DFT results

[r²SCAN] LiBi2InO6 (space group R3): hole mass (in the ab plane) = 3.6 m_e, hole mass (along c) = 1.8 m_e